Calculated properties

Bi₂CdGa [Fm3̄m]; HSE06; computed bandgap energy: 0.00 eV
ZnCdBeSe₃ [Imm2]; DD-r2SCANH; computed bandgap energy: 2.73 eV
Sn₄PtIrCaSr [Amm2]; HISS; computed bandgap energy: 0.00 eV
CdHg3Ge2Si2P8 [C2], on the lattice of CdHg3Sn2Si2P8; HSEsol; computed bandgap energy: 0.00 eV
Ga₄Co₃Pt [R3], (0001)-layered antiferromagnetic order; PBEsol; computed bandgap energy: 0.00 eV
NbCo2Pb [Fm-3m], on the lattice of NbCo2Sn; HSE06; computed bandgap energy: 0.00 eV
TaSrO₃ [I4/mcm], ε_[110] = +1.5%, uniaxial; MS1; computed bandgap energy: 0.00 eV
Li₂SiTeO₆ [R3]; HSE06; computed bandgap energy: 5.74 eV
AsOF [Cc], at p = 2 GPa; HSE06+D3; computed bandgap energy: 5.42 eV
TiSi₂O₆ [C2], +1.8% shear, axes [001] and [010]; r²SCAN; computed bandgap energy: 4.76 eV
PbAgLiN₂ [P4̄m2]; PBEsol; computed bandgap energy: 0.00 eV
VO₂(R), +1.12% shear, axes [110] and [001]; PBEsol; computed bandgap energy: 0.00 eV [measured: unstrained VO2 (monoclinic): band gap 0.6 eV (semiconducting phase, approximate value)]